## HfTiW₄ (F4̄3m, cubic), (1 0 0)-oriented surface
DFT-r2SCAN results
surface formation energy: 3.32 J m-2

## SrZrSiO₅ (C2/c, monoclinic)
r²SCAN+rVV10 results
volume: 13.4 Å³/atom

## PbO₂ (Pnma, orthorhombic), native oxygen interstitial
DFT-r2SCAN results
single-atom oxygen binding energy in the host: -1.17 eV
volume occupied by a single inserted O atom: 14.6 Å³
Δμ_tot of the cell upon incorporation of a single O atom: 0.98 Bohr magnetons

## Rh₂TaGa (I4/mmm, tetragonal), (1 0 1)-oriented surface
DFT-r2SCAN results
E_vac − EF: 4.71 eV

## Hf2GeSb3 (P-4m2)
r²SCAN, at 300 K with vibrations results
vibrationally corrected r²SCAN volume at 300 K: 22.53 Å³/atom

## Y₈WNi₈Bi₇ (F4̄3m, cubic)
DFT-r2SCAN results
volume: 22.4 Å³/atom

## AgHg₂InTe₄ (I4̄2m, tetragonal), (1 1 0)-oriented surface
HSE06, as a correction to r²SCAN+rVV10 results
ionization energy (HSE06): 5.27 eV
depth of the HSE06 conduction band minimum below the vacuum level: 4.69 eV

## Cs₂MnCl₅ (P4/mmm, tetragonal)
r²SCAN+U+rVV10 results
calculated smallest direct gap: 1.29 eV
calculated electronic band gap Eg with SOC included: 1.26 eV

## Ca2Ta2O7 (Fd-3m), element: O
r²SCAN, initial state alone results
site-averaged O 1s BE (initial-state approximation): 527.49 eV
maximum O 1s BE difference between sites (initial-state estimate): 2.59 eV

## kesterite Cu2ZnSnSe4 (I-4), neutral Zn vacancy, Zn-rich
DFT-r2SCAN results
formation energy: 1.55 eV

## Ta2Mo3Si (P63/mmc)
r²SCAN+rVV10 results
formation energy per atom: -0.23 eV atom⁻¹

## Hg₃CdSe₄ (Pmn2₁, orthorhombic)
DFT-r2SCAN results
magnetization M: 0.00 μ_B/atom

## LaNbSi (P4/nmm, tetragonal), (0 0 1)-oriented surface
DFT-r2SCAN results
surface formation energy: 0.45 J m-2

## AgVF₆ (C2/m, monoclinic)
DFT-r2SCAN results
ρ: 3.93 g/cc
energy relative to competing phases: 9 meV/atom
E_coh per atom: 4.15 eV atom⁻¹

## CaBi2Ta2O9 (Cmc21)
QSGW with the vertex results
vertex-corrected QSGW band gap: 5.43 eV
lowest direct QP bandgap (QSGW incl. vertex correction): 5.46 eV

## NdDy₃ (P6₃/mmc, hexagonal), (0001)-oriented surface
r²SCAN+rVV10 results
E_vac − EF: 3.58 eV